Simulation summary

According to DFT (PBEsol), Ba2ZrSnO6 (P4/mmm, No. 123) has a mean electron mass of 0.31 m_e.
According to DFT (PBEsol), RuNbO4 (Cmmm) (+2.4% biaxial strain in the (100) plane, other dimensions held) has a net moment of 0.05 μB/atom.
According to DFT (r2SCAN), ordered Ge0.25Si0.75O2 (P3, No. 143) (at 3 GPa) has a lattice constant a of 4.898 Å, a lattice constant c of 8.698 Å, a density of 2.618 g/cm³, a mean distance to the nearest neighbour of 1.612 Å, a shortest distance from Si to its first shell of neighbours of 1.593 Å and a longest distance from Si to its first shell of neighbours of 1.615 Å.
At the DFT (LDA) level, ordered Sc0.75In0.25N (R-3m, No. 166) (remark: doubtful: it includes the strain energy of another functional's geometry) shows an energy relative to the P2/m order of -9.813 meV/atom.
At the DFT (PBE) level, phenacite-type Ge3N4 (started as P63) shows a static permittivity of 10.2. Experiment gives Ge3N4 (phase not stated) a static permittivity of 6.5 (film).
According to DFT (PBEsol), Mg3Zn4O7 (R3m, No. 160) (R3m order with 43% unlike pairs) (remark: doubtful: it includes the strain energy of another functional's geometry) has an energy relative to the R3m order with 29% unlike pairs of -1.157 meV/atom.
At the DFT (PBEsol) level, BaAlBO3F2 (P-62c, No. 190) (-1.5% biaxial strain in the (0001) plane) shows an energy relative to the unstrained cell of 3.612 meV/atom and a mean in-plane stress, positive in tension of -3.156 GPa.
According to DFT (PBE), MnZn (Pm-3m, No. 221) (remark: doubtful: it includes the strain energy of another functional's geometry) has an energy of formation of 0.06 eV/atom.
According to RPBE, MgTeO (R3, No. 146) has a mean electron mass of 0.51 m_e.
At the DFT (PBEsol) level, ordered Hf0.5Zr0.5O2 (R-3m, No. 166) shows a theoretical smallest direct gap of 3.540 eV.
According to PBE+U, Eu2Mn2CoSi5 (Ibam, No. 72) has a net moment of 1.01 μB/atom.
At the DFT (PBE) level, PtPdSi (F-43m, No. 216) shows an energy of formation of -0.68 eV/atom.
According to PBE0@PBE, MgCdSn2O4 (Pm) has a theoretical smallest direct gap of 2.413 eV.
According to DFT (PBEsol), Co3GeSnS2 (R-3m, No. 166) (spins ferromagnetic) has a lattice constant a of 5.115 Å, a lattice constant c of 12.97 Å, a density of 7.325 g/cm³ and a mean distance to the nearest neighbour of 2.269 Å.
At the hybrid DFT (HSE06) level, a two-dimensional (2D) nanosheet of HfVS2Se2 shows a largest spin moment on one atom of 1.569 μB.
At the DFT (PBEsol) level, K4AsF (R-3m) (on the lattice of Rb4AsF) shows a mean distance to the nearest neighbour of 2.858 Å and a mean distance from the K site to its first shell of neighbours of 3.419 Å.
According to PBEsol+D3(BJ), Ca2ZnN2 (I4/mmm) has an elastic constant C33 of 258.0 GPa, an elastic constant C44 of 23.92 GPa, a Poisson's ratio (Hill average) of 0.293, a longitudinal speed of sound in a polycrystal of 6.609 km/s, a transverse speed of sound in a polycrystal of 3.577 km/s and an elastic Debye temperature of 481.0 K.
At the DFT (PBEsol) level, cubic perovskite RbMnF3 shows a volume of 14.9 Å³/atom.
According to HSE06@PBE, ordered Sn0.5Ge0.5O2 (Pmn21, No. 31) (-1% biaxial strain in the (010) plane) has a theoretical band gap of 2.48 eV.
According to PBE+D3(BJ), Al4NPAs2 (Pmm2) has a volume of 19.9 Å³/atom.
At the PET-MAD-S 1.6+D3(BJ) (machine-learned potential) level, WMoSSe3 (P3m1, No. 156) (-1.5% biaxial strain in the (0001) plane) shows an energy relative to the unstrained cell of 6.603 meV/atom and a mean in-plane stress, positive in tension of -3.656 GPa.
According to MACE-MPA-0 (machine-learned potential), MnFePtNi (P3m1) has a volume of 12.6 Å³/atom.
According to PBE+D3(BJ), TiSe2 (P-3m1, No. 164) (on the lattice of HfSe2) has a mean distance to the nearest neighbour of 2.602 Å and a mean distance from the Ti site to its 6 nearest neighbours of 2.602 Å.
At the rev-vdW-DF2 level, ZrMoTe4 (P-6m2, No. 187) (+4.5% biaxial strain in the (0001) plane, other dimensions held) shows an energy relative to the unstrained cell of 38.25 meV/atom and a mean in-plane stress, positive in tension of 4.661 GPa.